Simulation summary

GeCTe4 (C2), at 3 GPa by WC => DOS near EF (about ±0.4 eV) 0.383 states/eV per atom